{"formula": "beta-Ga2O3", "sg": "C2/m", "case": "Al on Ga's site next to interstitial O, charge 0, on the Ga site with 6 O at 1.94 to 2.07 Å and the O site with 3 Ga at 1.84 to 1.94 Å", "xc": "r2SCAN", "Bader atomic charge at a single Ga site (distance to defect centre: 2.7 Å) [e]": 1.95, "Bader atomic charge at a single O site (distance to defect centre: 2.9 Å) [e]": -1.30, "Bader atomic charge at a single O site (distance to defect centre: 3.1 Å) [e]": -1.29, "Bader atomic charge at a single O site (distance to defect centre: 3.3 Å) [e]": -1.41, "Bader atomic charge at a single Ga site (distance to defect centre: 3.4 Å) [e]": 1.93, "mean QTAIM charge q(O) of 3 atoms 3.7 Å from the centre of the defect [e]": -1.29}
{"formula": "GaN", "case": "hydrogen interstitial paired with aluminum incorporated on the gallium sublattice, charge -1, atom: Ga with 1 H at 1.84 Å and 4 N at 1.97 to 2.03 Å, 1.8 Å from the defect", "xc": "r2SCAN", "ground-state q_Bader(Ga) [e]": 1.63, "change in Ga Bader charge relative to the perfect crystal [e]": 0.02}
{"formula": "InGaZnO4", "sg": "P2/m", "case": "P on O's site, Ga and Zn ordered in rows, charge +1, on the O site with 2 Ga at 1.90 Å and 2 Zn at 1.99 to 2.34 Å, atom: Ga with 4 O at 1.87 to 2.31 Å and 1 P at 2.28 Å, 2.3 Å from the defect", "xc": "r2SCAN", "ground-state q_Bader(Ga) [e]": 1.67, "change in Ga Bader charge relative to the perfect crystal [e]": -0.26}